Computed values

Mg₁₂Zn₃AlSe₁₆ in R3m, (112̄0) facet / r2SCAN / surface energy 0.49 J/m2
LaPd2Pb in Fm-3m, (111) surface / r2SCAN (remark: perhaps lowered by a distortion) / surface energy 0.79 J/m2
L12 MgAg3 in Pm-3m, (111) surface / r2SCAN / surface energy 0.93 J/m2
Ca3PtO6 in R-3, (21-31) surface / r2SCAN / surface energy 1.17 J/m2
Bi₂Si₃S₉ in P6₃/m, (0001) facet / r2SCAN+rVV10 / surface energy 0.25 J/m2
Ba4Mg2Cd2SbAs3F4 in Cmm2, (101) surface / r2SCAN / surface energy 0.50 J/m2
NbCo₅ in P4/mmm, (001) facet / r2SCAN / surface energy 2.44 J/m2
Ba₄Sb₂Te in I4̄2d, (213) facet / r2SCAN+rVV10 / surface energy 0.63 J/m2
LiBa₂YH₄O₂ in I4/mmm, (101) facet / r2SCAN / surface energy 0.33 J/m2
FeNiAs in Pm, (011) facet / r2SCAN / surface energy 1.11 J/m2
LiSbTe2 in P-3m1, (10-11) surface / r2SCAN+rVV10 (remark: may be polar) / surface energy 0.73 J/m2
La₃InN₂ in P6₃/mmc, (0001) facet / r2SCAN / surface energy 0.85 J/m2
LiTa₄Os₅ in C2/m, (311̄) facet / r2SCAN / surface energy 3.10 J/m2
GaAl₃O₆ in R3, (0001) facet / r2SCAN+rVV10 / surface energy 1.81 J/m2
Cs₆Pb₅InBr₁₈ in P2₁, (001) facet / r2SCAN+rVV10 / surface energy 0.19 J/m2
Zr₇Sn₁₆TcO₄₈ in P3̄1m, (112̄0) facet / r2SCAN / surface energy 1.38 J/m2
MnCoNi₃Pt₄ in Cm, (201) facet / r2SCAN / surface energy 1.70 J/m2
Ac₂GaN₃ in C2/c, (100) facet / r2SCAN / surface energy 1.16 J/m2
NbMoS₄ in Pmmn, (010) facet / r2SCAN / surface energy 0.05 J/m2
Yb₃IrC₄ in C2/m, (401̄) facet / r2SCAN+rVV10 / surface energy 1.56 J/m2
Dy2O2S in P-3m1, (0001) surface / r2SCAN / surface energy 1.13 J/m2
Nb₃N in Pnma, (121) facet / r2SCAN / surface energy 2.64 J/m2
Ca₂VWO₆ in P2₁/c, (011) facet / r2SCAN+U / surface energy 1.47 J/m2
ZnAs₂O₄ in P4₂/mbc, (201) facet / r2SCAN / surface energy 0.37 J/m2
SrZr2CN2 in P-3m1, (01-13) surface / r2SCAN / surface energy 1.28 J/m2
ThZr2 in P6/mmm, (10-11) surface / r2SCAN / surface energy 1.50 J/m2
CoPt3Al4 in Im-3m, (110) surface / r2SCAN / surface energy 1.33 J/m2
Cs2Nd2Se3S in R-3m, (0001) surface / r2SCAN+rVV10 / surface energy 0.49 J/m2
MgSiTe₃ in P1̄, (001) facet / PBEsol / surface energy 0.06 J/m2
WN₂ in Fd3̄m, (100) facet / r2SCAN+rVV10 / surface energy 1.13 J/m2
CsGaTiO₄ in Pna2₁, (100) facet / r2SCAN (remark: may be polar) / surface energy 1.27 J/m2
CoSb₂ in P2₁/c, (100) facet / r2SCAN / surface energy 0.66 J/m2